Simulation summary

NaI·2H$_2$O (space group P$\bar{1}$) by r2SCAN+rVV10 → exfoliation energy without layer relaxation 26.7 meV Å⁻², bulk layer spacing d 6.28 Å, minimum interlayer atom–atom distance 2.61 Å
iridium ditelluride (space group C2) by r2SCAN+rVV10 → exfoliation energy without layer relaxation 46.1 meV Å⁻², bulk layer spacing d 5.51 Å, minimum interlayer atom–atom distance 3.42 Å
InSn$_2$SbSe$_5$ (space group Cmc2$_1$) by r2SCAN+rVV10 → exfoliation energy without layer relaxation 53.1 meV Å⁻², bulk layer spacing d 9.09 Å, minimum interlayer atom–atom distance 3.46 Å
HgAlCl$_5$ (space group P$\bar{1}$) by r2SCAN+rVV10 → exfoliation energy without layer relaxation 19.0 meV Å⁻², bulk layer spacing d 6.70 Å, minimum interlayer atom–atom distance 2.97 Å
NaH$_6$TeO$_6$F (space group R3) by r2SCAN+rVV10 → exfoliation energy without layer relaxation 149.2 meV Å⁻², bulk layer spacing d 4.47 Å, minimum interlayer atom–atom distance 1.48 Å
uranyl tellurite (space group Pbcm) by r2SCAN+rVV10 → exfoliation energy without layer relaxation 64.6 meV Å⁻², bulk layer spacing d 5.28 Å, minimum interlayer atom–atom distance 2.80 Å
C$_2$H$_9$N$_2$O$_5$PTi (space group P2$_1$/c) by r2SCAN+U+rVV10 → exfoliation energy without layer relaxation 97.3 meV Å⁻², bulk layer spacing d 9.06 Å, minimum interlayer atom–atom distance 1.78 Å
C₆H₆AgN₃O₄ (space group P2₁/c, no. 14) by r2SCAN+rVV10 → exfoliation energy without layer relaxation 38.5 meV Å⁻², bulk layer spacing d 7.84 Å, minimum interlayer atom–atom distance 2.11 Å
C$_{14}$H$_{22}$Cd$_2$N$_6$O$_{12}$ (space group P$\bar{1}$) by r2SCAN+rVV10 → exfoliation energy without layer relaxation 58.2 meV Å⁻², bulk layer spacing d 5.87 Å, minimum interlayer atom–atom distance 1.72 Å
C13H8CuN7S (space group P21/m) by r2SCAN+rVV10 → exfoliation energy without layer relaxation 29.5 meV Å⁻², bulk layer spacing d 6.20 Å, minimum interlayer atom–atom distance 2.57 Å
KAs$_2$F$_7$ (space group P2$_1$/c) by r2SCAN+rVV10 → exfoliation energy without layer relaxation 30.1 meV Å⁻², bulk layer spacing d 9.95 Å, minimum interlayer atom–atom distance 2.62 Å
Li$_2$C$_2$O$_2$N$_8$·4H$_2$O (space group P$\bar{1}$) by r2SCAN+rVV10 → exfoliation energy without layer relaxation 38.2 meV Å⁻², bulk layer spacing d 5.51 Å, minimum interlayer atom–atom distance 1.77 Å
NaPbYO$_3$ (space group P2$_1$/m) by r2SCAN+rVV10 → exfoliation energy without layer relaxation 64.1 meV Å⁻², bulk layer spacing d 8.52 Å, minimum interlayer atom–atom distance 2.82 Å
TlMgPO4·6H2O (space group Pmn21) by r2SCAN+rVV10 → exfoliation energy without layer relaxation 216.0 meV Å⁻², bulk layer spacing d 6.09 Å, minimum interlayer atom–atom distance 1.59 Å
C$_8$H$_6$Cl$_2$Cu$_2$N$_4$ (space group P2$_1$/c) by r2SCAN+rVV10 → exfoliation energy without layer relaxation 43.1 meV Å⁻², bulk layer spacing d 5.73 Å, minimum interlayer atom–atom distance 2.61 Å
BiSbSe3 (space group Pnma) by r2SCAN+rVV10 → exfoliation energy without layer relaxation 30.8 meV Å⁻², bulk layer spacing d 5.95 Å, minimum interlayer atom–atom distance 3.49 Å
KTe2F9 (space group P-1) by r2SCAN+rVV10 → exfoliation energy without layer relaxation 40.0 meV Å⁻², bulk layer spacing d 8.78 Å, minimum interlayer atom–atom distance 2.49 Å
SnH$_2$F$_4$ (space group Cc) by r2SCAN+rVV10 → exfoliation energy without layer relaxation 16.6 meV Å⁻², bulk layer spacing d 5.10 Å, minimum interlayer atom–atom distance 2.75 Å
RbCl$_5$ (space group Cm) by r2SCAN+rVV10 → exfoliation energy without layer relaxation 13.3 meV Å⁻², bulk layer spacing d 7.44 Å, minimum interlayer atom–atom distance 3.09 Å
Ag$_6$TcCl$_{12}$ (space group R$\bar{3}$) by r2SCAN+rVV10 → exfoliation energy without layer relaxation 23.7 meV Å⁻², bulk layer spacing d 3.91 Å, minimum interlayer atom–atom distance 3.03 Å
CaSb$_2$F$_8$ (space group C2/m) by r2SCAN+rVV10 → exfoliation energy without layer relaxation 27.7 meV Å⁻², bulk layer spacing d 4.93 Å, minimum interlayer atom–atom distance 2.83 Å
CdH10C8O12 (space group P-1) by r2SCAN+rVV10 → exfoliation energy without layer relaxation 40.1 meV Å⁻², bulk layer spacing d 3.01 Å, minimum interlayer atom–atom distance 1.68 Å